Calculated properties

Q: What does r2SCAN+rVV10 give for a C atom (bonded to 2 O and C, and to N of the surface) of intact adsorbed EtCOOH on clean, distorted cubic TaN(100) surface (adsorbate coverage of 0.65 per nm²) (remark: the thin slab distorts; the surface is metastable, as it has a lower form; at best metastable, as a reacted form is lower)?
A: The smallest bonded C–O distance is 1.34 Å, the longest C–O bond length is 1.54 Å, the C–C bond length is 1.51 Å, the C–N(surf) bond length is 1.48 Å and the height h above the top non-H atom of the adsorbate-free slab is 1.6 Å.